Simulation summary

We ran RPBE//rev-vdW-DF2 on SiH2Cl2 on the Si-terminated RhSi(011) surface (MnP type, axes b < a < c) with a precoverage of 8.8 Cl per nm² (1.58 nm² of surface per periodic cell) (remark: the same calculation in rev-vdW-DF2 missed its lab check on clean surfaces) and found that its adsorption energy ΔE_ads (exothermic negative) is 0.26 eV.
When GaMe3 adsorbed on Ge(111), with one Cl on each top Ge atom (non-dissociative adsorption, θ = 0.80 nm⁻²) is calculated with HSE06-D3//r2SCAN+rVV10 (remark: not checked against measurements), the adsorbate binding energy Eb (more negative = stronger binding) is -0.41 eV.
When Zr(NMe2)4 adsorbed on hydroxylated bixbyite In2O3(111), with 3.4 bridging OH per nm² (non-dissociative adsorption, θ = 0.56 nm⁻²) is calculated with r2SCAN+rVV10 (remark: not checked against measurements; at best metastable, as a reacted form is lower in r2SCAN+rVV10; a bond of the surface opens), the adsorbate binding energy Eb (more negative = stronger binding) is -2.30 eV.
We ran rev-vdW-DF2//r2SCAN+rVV10 on Ta(NMe2)5 adsorbed on fluorinated β-Ga2O3(010), with 2.9 terminal F and 8.7 bridging F per nm² (non-dissociative adsorption, θ = 0.73 nm⁻²) (remark: not checked against measurements; partly dissociated, with a bond stretched by over 18%; the surface is metastable, as it has a lower form; a bond of the surface opens) and found that its adsorbate binding energy Eb (more negative = stronger binding) is -2.41 eV.
We ran r2SCAN+rVV10//rev-vdW-DF2 on SiI4 adsorbed on the Si/Ti-terminated Ti5Si3(0001) surface (remark: the same calculation in rev-vdW-DF2 missed its lab check; run without spin, with rev-vdW-DF2's change with spin added; the program warned about an electronic state; some starts fell apart, so it may be short-lived) and found that its adsorption energy ΔE_ads (exothermic negative) is -2.18 eV and its E_form (ref. HI(g), SiH4(g), H2(g)) is -4.94 eV.
When SiH2Cl2 on Si-terminated TaSi2(10-12) with 11.8 preadsorbed Si atoms per nm² (1.53 nm² of surface per periodic cell) is calculated with rev-vdW-DF2 (remark: this method missed its lab check on clean surfaces), the adsorption energy ΔE_ads (exothermic negative) is -0.48 eV.
When BCl3 adsorbed on bare Si(111), with adatoms and rest atoms (2×2) (coverage 0.65 per nm², intact) is calculated with rev-vdW-DF2//r2SCAN+rVV10 (remark: the same calculation in r2SCAN+rVV10 missed its lab check; at best metastable, as a reacted form is lower in r2SCAN+rVV10), the adsorbate binding energy Eb (more negative = stronger binding) is -1.36 eV.
We ran optB88-vdW//rev-vdW-DF2 on SiH3CH3 adsorbed on the Si-terminated (10-11) surface of hexagonal MoSi2 (remark: the same calculation in rev-vdW-DF2 missed its lab check) and found that its adsorption energy ΔE_ads (exothermic negative) is -0.40 eV and its E_form (ref. CH4(g), SiH4(g), H2(g)) is -0.15 eV.